Calculations on the reaction Cl* + H* → HCl(g) (recombinative desorption) at the two atoms of one dimer (Si-Cl and Si-H) on otherwise H-covered Si(001)-2×1 with its in-plane lattice constant strained by +3.0% (lateral cell area of 2.51 nm²) with HSE06-D3(BJ)//r²SCAN+rVV10 with a CCSD(T) cluster correction (remark: r2SCAN+rVV10 missed its lab check on barriers; no saddle was found) yield an activation barrier of 2.89 eV. Calculations on the reaction Ru(cymene)(chd) → Ru(cymene)* + chd (Ru(cymene)(chd) = (1,3-cyclohexadiene)(p-cymene)ruthenium) on a-Si₃N₄ with 4.3 NH₂/nm² and 4.3 NH/nm² (slab cell with a surface area of 1.16 nm²) with optB88-vdW//r²SCAN+rVV10 (remark: r2SCAN+rVV10 missed its lab check on barriers; a lower path may exist; its edge-sharing tetrahedra may be unusually reactive; one patch of a glass that a learned potential made; the slab has a lower form) yield an activation barrier (from the adsorbed state) of 2.79 eV and a transition-state energy (relative to the separated reactants) of 1.58 eV.